1. RhNiCo2W2 [C2], +1.6% biaxial strain parallel to (001): r2SCAN meta-GGA unit-cell parameter a 4.555 Å, b lattice parameter 8.050 Å, lattice parameter c 4.437 Å, ρ 13.88 g/cm³, average nearest-neighbor distance 2.572 Å, minimum first-shell distance around Co 2.552 Å
2. IrRhBaSi2 [I-4m2]: RPA@r2SCAN formation energy -0.81 eV/atom
3. PdAu5Zn4 [Cmmm]: PET-OMat-S (machine-learned potential) Voigt–Reuss–Hill shear modulus 21.24 GPa, Hill-averaged Young's modulus 60.19 GPa, VRH Poisson's ratio 0.417, longitudinal sound velocity v_l (polycrystalline) 3.275 km/s, aggregate shear-wave velocity V_S 1.238 km/s, θ_D from the mean sound velocity 165.2 K
4. Pt6CoFe5 [Immm]: EAM (force field) wavenumber of the lowest-lying optical phonon at the Brillouin zone centre (negative if imaginary) 65.25 1/cm
5. Ga2BN3 [Imm2], pressurized to 5 GPa: DFT (PBEsol) average volume per atom 9.1 Å^3/atom
6. Ir2CdGa [Fm-3m]: PET-MAD-S 1.6 (machine-learned potential) average volume per atom 15.2 Å^3/atom
7. Cs2HfBr5I [I4mm]: r2SCAN+rVV10 (remark: doubtful) CBM effective mass 1.36 m₀
8. Al2Pt2TaGe [I4/mmm]: WC (remark: doubtful: it includes the strain energy of another functional's geometry) formation energy -0.51 eV/atom
9. SiW2AlC2 [P6_3/mmc]: SevenNet-l3i5 (machine-learned potential) average volume per atom 11.8 Å^3/atom
10. SnNa2Cl4I2 [I4/mmm]: GW (G0W0@r2SCAN) computed band gap 4.01 eV
11. CuCoNb2 [I4/mmm], uniaxial [110] strain of +1.5%: SG4 DOS near E_F (about ±0.2 eV) 0.937 states/eV per atom
12. La2YAg [I4/mmm]: HSE06 hybrid DFT computed band gap 0.00 eV
13. Sn2Ge3Se2Te3 [R-3m]: r2SCAN meta-GGA average volume per atom 26.8 Å^3/atom
14. V2TiK6F18 [P-3m1]: PBE+U formation energy -3.26 eV/atom
15. CdZn3Mg4Se8 [C2]: DFT (PBEsol) CBM effective mass 0.14 m₀
16. SnInCo [F-43m]: LAK formation energy 0.24 eV/atom